Formula & System & Method & Remark & Result \\
\hline
low-density amorphous structure of InGaZnO4 at 5.24 grams per cubic centimetre & In atom (neighbours O at 2.08, 2.08, 2.23, 2.40 and 2.47 Å; nearest metal Zn at 2.98 Å; 3.77 Å from the defect) at an O vacancy holding one H (charge 0; as H on metal; the missing O was bonded to 2 Ga and 1 Zn; nearest metals Ga at 1.7 Å, Ga at 1.8 Å, Zn at 3.1 Å, Zn at 3.4 Å and In at 3.8 Å) & r²SCAN & not checked against measurements; a learned potential made the glass; this method's Ga and In couplings were 30 to 70% too small in two measured radicals; the isotropic part lacks core polarization; this form is never the stable one in HSE06 & isotropic part of the ¹¹⁵In hyperfine tensor 922 MHz; smallest-magnitude principal value of the ¹¹⁵In hyperfine tensor 881 MHz; intermediate-magnitude principal value of the ¹¹⁵In hyperfine tensor 887 MHz; principal ¹¹⁵In hyperfine coupling constant of greatest magnitude 998 MHz \\
Hf(NMe2)4 adsorbed on chlorinated monoclinic HfO2(-111), with 2.3 terminal Cl and 6.9 bridging Cl per nm² & coverage 0.76 per nm², intact & ωB97M-V//r²SCAN+rVV10 & not checked against measurements & ΔE_ads (negative means binding) -0.83 eV \\
OH-terminated amorphous SiO2 (4.1 OH nm⁻²) & surface Si atom (bonded to 3 O, and to O of the adsorbate; 1.2 Å below the adsorbate-free surface's top heavy atom) beside reacted MeCHO (inserted into a surface Si-O bond), coverage 0.69 × 10¹⁴ cm⁻² & PBEsol ΔSCF on r²SCAN+rVV10 geometries & its lab check passed, but had no case like this; one small patch, and a learned potential made the glass; the surface is metastable, as it has a lower form; other products may be lower & silicon 2p3/2 ionisation energy referred to the adsorbate-free surface's vacuum level after calibration against a single measured line 108.53 eV; ΔBE(Si 2p3/2) vs. the substrate peak -0.06 eV \\
amorphous gallium zinc oxide with an atomic Ga:Zn ratio of 5:1 & Ga atom (neighbours O at 1.85, 1.86, 1.91 and 1.96 Å; nearest metal Ga at 2.78 Å; 1.59 Å from the defect) at an O vacancy (charge +1; the missing O was bonded to 2 Ga and 1 Zn; nearest metals Ga at 1.6 Å, Ga at 1.7 Å, Zn at 2.2 Å, Ga at 2.9 Å and Ga at 3.2 Å) & HSE06 on r²SCAN geometries & a learned potential made the glass; this form is never the stable one in HSE06 & s-orbital spin population in the atom's PAW sphere 0.045 electrons; p-orbital spin population in the atom's PAW sphere 0.047 electrons; d-projected spin population within the atomic PAW sphere 0.014 electrons \\